Computed values

With PBEsol on r2SCAN+rVV10 geometries, we obtain for the TiN/Al0.67Sc0.33N/TiN stack in short circuit ((0001)-oriented wurtzite film, Ti-terminated (111) electrodes) (8 cation planes thick, ordered alloy with zigzag chains of the rarer cation, rock-salt TiN strained to fit the film, abrupt single-domain model, polarized from bottom to top, with one N moved from the film's outermost layer into the electrode at the bottom interface, one per 55 Å², neutral cell) (remark: not checked against measurements; the electrode is strained by up to 5.6%) an energy cost of moving the N atom from the film into the electrode of 8.17 eV.
Calculations on the IrAl/Al0.67Sc0.33N/IrAl stack in short circuit ((0001)-oriented wurtzite film, Ir-terminated (001) electrodes) (8 cation planes thick, ordered alloy with zigzag chains of the rarer cation, CsCl-type IrAl strained to fit the film, abrupt single-domain model, polarized from bottom to top, with one N moved from the film's outermost layer into the electrode at the bottom interface, one per 83 Å², neutral cell) with PBEsol with a finer k-mesh on r2SCAN+rVV10 geometries (remark: not checked against measurements; the electrode is strained by up to 5.7%) yield an energy cost of moving the N atom from the film into the electrode of 3.17 eV.